orthorhombic TiSi2 (space group Fddd, #70), unsupported (111) film with a thickness of 1.24 nm, made, shortest axis a, longest axis c, slab of 20 atomic planes terminated by Si on both sides, cut 0.28 Å above the next Si plane, top face carrying an ordered Cl layer at 4.4 atoms nm⁻², at 300 K with current in the [1-10] direction, resolved by projection onto atom-centred spheres by DFT (r2SCAN) => share of the ballistic conductance (on the adsorbed Cl) 0.8 %, share of the ballistic conductance (layer 1 from the top, Si) 1.8 %, share of the ballistic conductance (layer 2 from the top, Si) 3.1 %, share of the ballistic conductance (layer 3 from the top, Si) 3.8 %, share of the ballistic conductance (layer 4 from the top, Ti) 12.0 %, share of the ballistic conductance (layer 5 from the top, Ti) 11.2 %
4H-SiC (P63mc) with Pb on 6.25% of the Si sites (3.0×10²¹ cm⁻³), periodic array of neutral dopants, site beside 4 C (hexagonal), at the undoped r2SCAN lattice, site symmetry 3m, no spin-orbit coupling by LAK on r2SCAN geometries (remark: not checked against measurements; another form is close in energy, and other methods may prefer it) => shift on doping of the fourth-lowest level into which the conduction band edge splits 0.503 eV, spectral weight of the fourth-lowest level into which the conduction band edge splits 10 %